Q: What does OFR2 give for intermetallic Sr₂PdZnAl₆ (space group R3̄, no. 148)?
A: The electronic density of states near the Fermi level (within about 0.4 eV) is 0.283 states/eV per atom.

Q: What does r2SCAN+SOC give for a Ga_B center (9-fold site) in barium palladium boride (Ba₂Pd₅B₄) (space group C2/m, no. 12) (1 in 12)?
A: The electronic density of states near the Fermi level (within about 0.4 eV) is 0.290 states/eV per atom.

Q: What does r2SCAN+SOC give for Ta substituting for Sc in rock-salt ScSe (space group Fm-3m) (1 in 16)?
A: The electronic density of states near the Fermi level (within about 0.4 eV) is 0.596 states/eV per atom.

Q: What does DFT (r2SCAN) give for an Ag_Cd center in ytterbium cadmium sulfide (Yb₂CdS₄) (space group I4₁/amd, no. 141) (1 in 4)?
A: The electronic density of states near the Fermi level (within about 0.4 eV) is 2.997 states/eV per atom.

Q: What does DFT (PBEsol) give for W substituting for Mo in Zr6MoAg (space group C2/m) (1 in 4)?
A: The electronic density of states near the Fermi level (within about 0.4 eV) is 1.052 states/eV per atom.

Q: What does DFT (LDA) give for a Ni_Cu center in L12 Cu₃Au (space group Pm3̄m, no. 221) (1 in 24)?
A: The electronic density of states near the Fermi level (within about 0.4 eV) is 0.320 states/eV per atom.

Q: What does HSEsol give for Ta5Ni4P4 (space group P-1)?
A: The electronic density of states near the Fermi level (within about 0.4 eV) is 0.250 states/eV per atom.

Task: estimate the N12 result for Mo5WGe6Si6 (space group Amm2).
Answer: electronic density of states near the Fermi level (within about 0.4 eV) 0.183 states/eV per atom

Task: estimate the hybrid DFT (HSE06) result for intermetallic Co₄Pd₃Ni₃ (space group P3m1, no. 156).
Answer: electronic density of states near the Fermi level (within about 0.4 eV) 0.423 states/eV per atom, degree of spin polarisation around EF -42.99 % and largest atomic spin magnetic moment 2.311 Bohr magnetons

Q: What does AM05 give for intermetallic ScCuZnAl (space group F4̄3m, no. 216)?
A: The electronic density of states near the Fermi level (within about 0.4 eV) is 0.296 states/eV per atom.

Task: estimate the DFT (r2SCAN) result for PbSn₃Pd₈Y₂Mg₂ (space group Cm, no. 8).
Answer: electronic density of states near the Fermi level (within about 0.4 eV) 0.400 states/eV per atom and energy relative to the composition-weighted average of MgYPd₄Sn₂ and MgYPd₄Pb₂ in their R3̄m forms -2.815 meV atom⁻¹

Q: What does DFT (PBEsol) give for a Pt_Co center (next to 4 Co, 4 Fe and 4 Mn) in intermetallic Mn₃Fe₃Co₂Ni₄ (space group P4mm, no. 99) (12.5% Pt)?
A: The electronic density of states near the Fermi level (within about 0.4 eV) is 1.200 states/eV per atom, the degree of spin polarisation around EF is 10.35 %, the total spin magnetic moment of the cell is 48.05 Bohr magnetons and the largest atomic spin magnetic moment is 2.526 Bohr magnetons.